First-principles data

LDA predicts that CdSn2I3Br3 in Cm (remark: doubtful: it includes the strain energy of another functional's geometry) has a mixing energy relative to CdSn<sub>2</sub>I<sub>6</sub> and CdSn<sub>2</sub>Br<sub>6</sub> in the C2/m structure of 17.27 meV per atom.
rVV10 predicts that CdSn<sub>2</sub>I<sub>4</sub>Br<sub>2</sub> in C2/m, #12 (remark: doubtful: the cell and its end members may not have kept one structure) has a mixing energy relative to CdSn<sub>2</sub>I<sub>6</sub> and CdSn<sub>2</sub>Br<sub>6</sub> in the C2/m structure of 4.984 meV per atom.